First-principles data

compound	system	functional	remark	2S+1 (ground state)
gaseous Ir(Me-amd)(C2H4)⁻	anion of: (N,N'-dimethylacetamidinato)(ethylene)iridium	ωB97M-V//ωB97X-D3(BJ)	-	2
gaseous Re(NH2)⁻	anion of: amidorhenium	ωB97M-V//ωB97X-D3(BJ)	a structure keeps a stray imaginary mode	6